We ran PET-OMAD-S (machine-learned potential) on B4InN5 (Imm2) and found that its E_form is -0.7 eV per atom.
We ran r2SCAN meta-GGA on AsCdSeY (R3m) and found that its a-axis lattice constant is 4.472 Å, its c lattice constant is 21.84 Å, its density is 4.679 g/cm3 and its nearest-neighbor distance averaged over all atoms is 2.678 Å.
We ran DFT-LDA on MgO6Sn2Zn (Imm2) (remark: doubtful: it includes the strain energy of another functional's geometry) and found that its ZnSnO3–MgSnO3 mixing energy (Amm2 endmembers as reference) is 1.273 meV per atom.
When Sr2ZnTe2F2 (P-4m2) (+2.4% biaxial strain in the (100) plane) is calculated with r2SCAN meta-GGA, the c lattice constant is 9.565 Å, the density is 5.092 g/cm3, the nearest-neighbor distance averaged over all atoms is 2.580 Å, the smallest first-neighbour distance of tellurium is 2.676 Å, the distance from Te to its farthest first-shell neighbor is 2.709 Å and the (100) out-of-plane strain is -1.214 %.